SCAN gives Pd2AgSn (Fm-3m) a N(E) within ~0.4 eV of EF of 0.366 states/eV per atom.
r²SCAN gives Hf3Nb3Sn2 (R-3) (2:2 superlattice) a N(E) within ~0.4 eV of EF of 0.945 states/eV per atom.